## ScAlCr₂S₆ (R3, #146)
r²SCAN results
TC: 69 K
magnetic transition temperature from mean-field theory (MFT): 107 K
paramagnetic Curie temperature θp: 107 K
magnon energy bandwidth: 41 meV
spin wave stiffness D: 46 meV Å²
exchange stiffness constant: 0.61 pJ/m

## LiInWF₆ (C2/c, #15)
r²SCAN+U results
remark: Some of its fitted couplings may be false, so none of these values can be relied on
TC: 0.64 K
magnetic transition temperature from mean-field theory (MFT): 0.92 K
paramagnetic Curie temperature θp: 0.92 K
magnon energy bandwidth: 0.38 meV
spin wave stiffness D: 1.0 meV Å²
exchange stiffness constant: 0.01 pJ/m